* hydroxylated hexagonal La2O3(0001) (10.0 OH/nm²), C atom (in C2H6Al; bonded to 3 H and Al; one of 2 alike) of the adsorbed product of the step O-H* + AlMe3 → O-AlMe2* + CH4, surface coverage 0.83 nm⁻²: r²SCAN ΔSCF on r²SCAN+rVV10 geometries (remark: not checked against measurements; one of several forms of this termination; the surface is metastable, as it has a lower form; the product may have lower forms) C 1s XPS binding energy shift due to initial-state effects, relative to C attached to 3 H and Al in trimethylaluminum (TMA) vapor -1.19 eV